formula & symmetry & system & theory & result \\
\hline
orthorhombic NiTiSi₂ (100) surface & No. 31 & t_film = 7.6 Å & DFT (PBE) & surface energy 1.35 J m-2 \\
β-ZrNI & - & free-standing 2D crystal, number of layers: 2 & PBE+D3(BJ) & electron affinity (EA) 4.36 eV \\